DFT results

Q: What does vdW-DF-C09 give for AuZn$_5$ [P-62m]?
A: The density of states within about 0.2 eV of the Fermi level is 0.159 states/eV per atom.

Task: estimate the r²SCAN+SOC result for AlAsGaInP$_2$ [C2].
Answer: volume 22.9 Å³ per atom

Task: estimate the r²SCAN+SOC result for $\mathrm{Sr_{Ba}}$ in Ba$_4$Ca$_5$ [I4/mmm] (1 out of 12).
Answer: density of states within about 0.4 eV of the Fermi level 1.429 states/eV per atom

Q: What does HSE06 hybrid DFT give for the MoSi2-type Al$_2$Os (001) surface (film 8.3 angstroms in thickness) (remark: doubtful)?
A: The work function is 2.88 eV.